Σ11 (110) twist grain boundary in bcc Ta
functional: r2SCAN meta-GGA
remark: not checked against measurements; the work of separation may be too high
W_sep: 4.43 J m-2

wurtzite ZnO with Sc on 4.17% of the cation sites and compensating vacancies on 2.08% of the cation sites, stress-free, one quasi-random Zn45Sc2O48 cell, lowest unconstrained path found for polarization reversal in 48 formula units
functional: DFT-LDA
remark: not checked against measurements
energy barrier for polarization reversal: 53.5 meV per formula unit